First-principles data

PBEsol run on Hg5Mn2, film with its surfaces parallel to the (100) planes, approx. thickness 10 Å, Cd instead of the outermost Hg finished: nearest-neighbor distance averaged over all atoms = 2.809 angstrom, z_max − z_min of the atomic positions = 9.029 angstrom, distance from a substituted site to the nearest host atom in the film = 2.785 angstrom
PBEsol run on InZnBa2, film with its surfaces parallel to the (110) planes, approx. thickness 14 Å, Y instead of the outermost Ba finished: nearest-neighbor distance averaged over all atoms = 3.240 angstrom, z_max − z_min of the atomic positions = 11.32 angstrom, distance from a substituted site to the nearest host atom in the film = 2.960 angstrom
r2SCAN run on AlAgZr(11-20) surface (No. 187), d_slab = 4.5 Å finished: nearest-neighbor distance averaged over all atoms = 2.821 angstrom, separation of the film's two opposite outermost atomic planes = 2.630 angstrom, closest atom–atom distance = 2.766 angstrom
r2SCAN run on Mg2Au3Bi (P4/mmm), (110) surface, 4.7 Å film finished: nearest-neighbor distance averaged over all atoms = 2.809 angstrom, separation of the film's two opposite outermost atomic planes = 2.503 angstrom, closest atom–atom distance = 2.731 angstrom
HSE06 run on Zn2HgSSe2(010) surface (No. 8), d_slab = 4.0 Å finished: nearest-neighbor distance averaged over all atoms = 2.350 angstrom, separation of the film's two opposite outermost atomic planes = 2.526 angstrom, closest atom–atom distance = 2.255 angstrom
r2SCAN run on Sn2AsTe(11-20) surface (No. 166), d_slab = 4.2 Å finished: nearest-neighbor distance averaged over all atoms = 2.791 angstrom, separation of the film's two opposite outermost atomic planes = 2.703 angstrom, closest atom–atom distance = 2.734 angstrom
r²SCAN+D3(BJ) run on Ni2TeSe3 (No. 166), freestanding sheet, thickness 1 layer finished: nearest-neighbor distance averaged over all atoms = 2.400 angstrom, z_max − z_min of the atomic positions = 3.040 angstrom, length of lattice vector a = 7.064 angstrom
r2SCAN run on Ag8Ge(100) surface (No. 139), d_slab = 4.3 Å finished: nearest-neighbor distance averaged over all atoms = 2.799 angstrom, separation of the film's two opposite outermost atomic planes = 2.781 angstrom, closest atom–atom distance = 2.758 angstrom